Computed values

Formula & Symmetry & Case & Theory & Remark & Mean density of states in a window of roughly ±0.2 eV centred on E$_F$ [states/eV per atom] \\
\hline
Sc$_2$SiS & - & (11$\bar{2}$0)-oriented film, around 7 Å thick, {110} surface in the parent cubic setting, substitutional In on the outermost Sc sites & DFT-r2SCAN & doubtful & 0.180 \\
In5NP2Sb2 & R3m & - & rev-vdW-DF2 & - & 0.120 \\